Calculated properties

orthorhombic WVAsP(010) [Pmn2₁, no. 31] (film thickness 11.4 Å) was studied in DFT (PBEsol), where its work function φ equals 4.83 eV. Within DFT (PBEsol), rhombohedral ZnAg₂La(112̄0) [R3̄m, no. 166] (film thickness 4.6 Å) is found to have a work function φ of 3.77 eV. A (10-10) film of FeCo4Pt (about 10 Å thick, with Pd for the outermost Co) was studied in r2SCAN meta-GGA, where its work function φ equals 4.43 eV. Within SCAN+rVV10, a slab model of the (110) surface of InSb (film thickness ~8 Å) is found to have a work function φ of 4.82 eV. Within DFT (PBEsol), the (001) surface of Ba4InO [I41/a] (13.5 Å film) is found to have a work function φ of 2.12 eV. Within HSE06 hybrid DFT, rhombohedral Zr₂HfN(112̄0) [R3̄m, no. 166] (film thickness 4.8 Å) is found to have a work function φ of 3.23 eV. Within HSE06 hybrid DFT, rhombohedral PtCoIr₂(112̄0) [R3m, no. 160] (film thickness 5.4 Å) (remark: doubtful) is found to have a work function φ of 5.04 eV. Within MS-PBEl, a (10-10) film of Be2Re (about 11 Å thick, with Zn for the outermost Be) is found to have a work function φ of 4.47 eV. Within DFT (PBEsol), tetragonal TaY₄N₅(110) [I4, no. 79] (film thickness 15.8 Å) is found to have a work function φ of 2.20 eV. A slab model of the (100) surface of Pt₄BaSi₄ (around 13 Å in thickness, indices relative to the ordered structure's axes, outermost Pt exchanged for Pd) was studied in DFT (PBEsol), where its work function φ equals 4.05 eV. Within rVV10, a two-dimensional (2D) nanosheet of monoclinic SnVS₄ [C2/m, no. 12] (1-layer slab) (remark: doubtful) is found to have a work function φ of 6.15 eV. Within DFT-LDA, hexagonal PtIrMg₄Si₂(112̄0) [P6̄m2, no. 187] (film thickness 8.4 Å) is found to have a work function φ of 4.06 eV. Within DFT (PBEsol), trigonal ZrSc₂N₃(112̄0) [P3̄m1, no. 164] (film thickness 9.5 Å) is found to have a work function φ of 2.52 eV. Within r²SCAN+SOC, the (110) surface of Ca2LaCu [P4mm] (7.6 Å film) is found to have a work function φ of 2.84 eV. The Bi(S) defect in a sheet of TaS₂ (on 1 of 24 sublattice sites) was studied in r2SCAN meta-GGA (remark: doubtful), where its work function φ equals 5.08 eV. Within r2SCAN meta-GGA, cubic CrMo(111) [Fd3̄m, no. 227] (film thickness 13.8 Å) is found to have a work function φ of 4.27 eV. tetragonal Rh₂TaMg(110) [P4/mmm, no. 123] (film thickness 10.7 Å) was studied in HSE06 hybrid DFT, where its work function φ equals 4.50 eV. Within r2SCAN meta-GGA, hexagonal IrLaSb(101̄0) [P6̄2m, no. 189] (film thickness 19.4 Å) is found to have a work function φ of 2.84 eV. Within HISS, tetragonal Ag₂MgBa₃(110) [P4/mmm, no. 123] (film thickness 8.6 Å) is found to have a work function φ of 2.44 eV. Within MS-B86bl, rhombohedral Hf₄C₃(112̄0) [R3̄m, no. 166] (film thickness 8.2 Å) is found to have a work function φ of 3.12 eV. Within HSE06 hybrid DFT, cubic AuRhMg₂(110) [Fm3̄m, no. 225] (film thickness 8.9 Å) is found to have a work function φ of 4.25 eV. Within r²SCAN+SOC, Heusler SnPd₂Sc(110) [Fm3̄m, no. 225] (film thickness 6.9 Å) is found to have a work function φ of 3.99 eV. Within HSE12s+SOC, a slab model of the (0001) surface of Sn₃In (film thickness ~11 Å) (remark: doubtful: this k-mesh is coarse for a metal) is found to have a work function φ of 4.09 eV. A slab model of the (100) surface of SnAgNi₂ (~9 Å slab cut parallel to {0001} of the hexagonal parent structure, with Sb occupying the outermost Sn sites) was studied in HSE06 hybrid DFT, where its work function φ equals 4.55 eV. A two-dimensional (2D) nanosheet of tetragonal CdTlF₂Br [P4mm, no. 99] (3L) was studied in DFT-LDA (remark: doubtful), where its work function φ equals 2.75 eV. The (11-20) surface of ScO [R-3m] (4.9 Å film) was studied in HSE06 hybrid DFT, where its work function φ equals 2.66 eV. Within r²SCAN+SOC, the (001) surface of WP4 [C2/c] (5.4 Å film) is found to have a work function φ of 5.20 eV. tetragonal PdBaGe₃(100) [I4mm, no. 107] (film thickness 4.5 Å) was studied in DFT (PBEsol), where its work function φ equals 3.74 eV. A slab model of the (101) surface of Au₂SiTe₄ (around 10 Å in thickness, indices relative to the ordered structure's axes, outermost Te exchanged for S) was studied in r2SCAN meta-GGA, where its work function φ equals 5.42 eV. Within DFT (PBEsol), the (100) surface of La2NTe [P4/nmm] (9.4 Å film) is found to have a work function φ of 2.33 eV. Within HSE06 hybrid DFT, cubic CoRuMgGe(110) [F4̄3m, no. 216] (film thickness 14.6 Å) is found to have a work function φ of 4.11 eV. Within r2SCAN meta-GGA, a slab model of the (001) surface of Pd₂Ta (about 12 Å thick, with platinum in place of the outermost palladium) is found to have a work function φ of 5.50 eV.